DFT results

Calculations on a neutral Ta interstitial in VTaCSi in P3̄m1 (32-site supercell, all Δμ = 0 relative to the elemental phases) with DFT (PBEsol) yield a formation energy E_f of 2.9 eV.